DFT results

Measurements on undoped TiS2 (C6 (CdI2 type), P-3m1) find an optical gap of 0.7 eV (298 K, near-stoichiometric, slightly Ti-rich). GFN1-xTB (tight binding) predicts that Sc substituting for Ti in TiS2 (space group I41/amd) (1 in 8) has a calculated width of the largest electronic gap close to EF of 0.248 eV and a calculated highest occupied to lowest unoccupied eigenvalue gap of 0.000 eV.